Within r2SCAN+D4, Ca1 Rb2 S2 Se2 Zn2 (#8) is found to have a mean electron effective mass of 0.28 m_e.
Within DFT-PBEsol, Ca1 Ge2 N4 Zn1 (#82) is found to have a mean electron effective mass of 0.19 m_e.